DFT results

Formula	Space group	Method	Result
trigonal La2GeBr2	P-3m1	r²SCAN+rVV10	exfoliation energy (E_exf) 12.5 meV/Å²; per-atom exfoliation energy 42 meV/atom; ionisation energy I of the free-standing layer 4.91 eV; electron affinity of an isolated layer 4.25 eV
rhombohedral BaSrPdCu	R3m	r²SCAN+rVV10	exfoliation energy (E_exf) 40.7 meV/Å²; per-atom exfoliation energy 172 meV/atom; N(EF) of the monolayer 1.02 per eV per atom; ΔV_vac across the monolayer 0.08 eV; single-layer thickness (outermost atoms, center to center) 3.91 angstrom
tetragonal AuI	P42/ncm	r²SCAN+rVV10	exfoliation energy (E_exf) 17.1 meV/Å²; per-atom exfoliation energy 77 meV/atom; ionisation energy I of the free-standing layer 5.01 eV
MgCd3Cl8	R-3m	r²SCAN+rVV10	exfoliation energy (E_exf) 11.8 meV/Å²; per-atom exfoliation energy 49 meV/atom; ionisation energy I of the free-standing layer 8.34 eV; electron affinity of an isolated layer 3.51 eV; single-layer thickness (outermost atoms, center to center) 2.92 angstrom
ZrNbS4	P2/m	r²SCAN+rVV10	exfoliation energy (E_exf) 19.5 meV/Å²; per-atom exfoliation energy 70 meV/atom; E_exf (lower-energy stacking) 21.8 meV/Å²; N(EF) of the monolayer 0.40 per eV per atom; monolayer WF 5.51 eV
monoclinic Sn2O3	C2/m	r²SCAN+rVV10	exfoliation energy (E_exf) 21.9 meV/Å²; per-atom exfoliation energy 52 meV/atom; ionisation energy I of the free-standing layer 5.63 eV
monoclinic NaAg2TcBr8	P2/m	r²SCAN+rVV10	exfoliation energy (E_exf) 14.6 meV/Å²; per-atom exfoliation energy 67 meV/atom; N(EF) of the monolayer 0.32 per eV per atom; monolayer WF 6.50 eV
triclinic LiTl(IO3)4	P-1	r²SCAN+rVV10	exfoliation energy (E_exf) 36.8 meV/Å²; per-atom exfoliation energy 65 meV/atom; exfoliation energy of the unrelaxed monolayer 44.5 meV/Å²
trigonal TiCl3	P31	r²SCAN+U+rVV10	exfoliation energy (E_exf) 11.6 meV/Å²; per-atom exfoliation energy 48 meV/atom; ionisation energy I of the free-standing layer 6.71 eV; electron affinity of an isolated layer 4.78 eV
La4C2S	R-3m	r²SCAN+rVV10	exfoliation energy (E_exf) 61.9 meV/Å²; per-atom exfoliation energy 116 meV/atom; E_exf (lower-energy stacking) 64.6 meV/Å²; N(EF) of the monolayer 0.48 per eV per atom; monolayer WF 3.47 eV
triclinic LiNiCl4	P-1	r²SCAN+U+rVV10	exfoliation energy (E_exf) 14.4 meV/Å²; per-atom exfoliation energy 51 meV/atom; ionisation energy I of the free-standing layer 7.92 eV; electron affinity of an isolated layer 7.39 eV
BiCuP2Se6	R-3	r²SCAN+rVV10	exfoliation energy (E_exf) 17.6 meV/Å²; per-atom exfoliation energy 66 meV/atom; ΔV_vac across the monolayer 0.29 eV
Sb4(P2Se6)3	P21/c	r²SCAN+rVV10	exfoliation energy (E_exf) 29.5 meV/Å²; per-atom exfoliation energy 75 meV/atom; ionisation energy I of the free-standing layer 5.85 eV
NbS3	P21/m	r²SCAN+rVV10	exfoliation energy (E_exf) 23.5 meV/Å²; per-atom exfoliation energy 49 meV/atom; N(EF) of the monolayer 0.11 per eV per atom; monolayer WF 5.11 eV; single-layer thickness (outermost atoms, center to center) 7.42 angstrom
trigonal InSiSe3	P-31m	r²SCAN+rVV10	exfoliation energy (E_exf) 16.3 meV/Å²; per-atom exfoliation energy 60 meV/atom; E_exf (lower-energy stacking) 16.5 meV/Å²; ionisation energy I of the free-standing layer 6.22 eV
rhombohedral NiPt3Se8	R-3m	r²SCAN+rVV10	exfoliation energy (E_exf) 20.4 meV/Å²; per-atom exfoliation energy 78 meV/atom; E_exf (lower-energy stacking) 23.3 meV/Å²